Q: What does r²SCAN give for ullmannite-type BiIrS?
A: The largest thickness-shear coupling k² is 0.0 %, the max. e31,f (clamped film) is 0.05 C/m2 and the max. energy harvesting FoM is 0 GPa.